We ran r²SCAN on Ti substituting for Al at the Σ3 (112)[1-10] symmetric tilt grain boundary in L12 Al3Sc (0.61 solute atoms per nm²) (remark: not checked against measurements) and found that its segregation energy from the same sort of site in bulk Al3Sc (negative if bound) at the most stable site is -1.25 eV.